Simulation summary

bare W(110), surface W atom (bonded to 10 W, and to Br of the adsorbate; level with the adsorbate-free surface's top heavy atom; one of 4 alike) beside reacted TiBr4 (split into Br2Ti (on W) and 2 × Br (on W)), coverage 0.88 per nm² by RPBE ΔSCF on r²SCAN+rVV10 geometries (remark: its lab check passed, but had no case like this; other products may be lower) -> binding energy of the W 4f7/2 photoemission line (zero at the Fermi level, calibrated using one measured line) 31.20 eV, EB(W 4f7/2) − EB(substrate W 4f7/2) -0.19 eV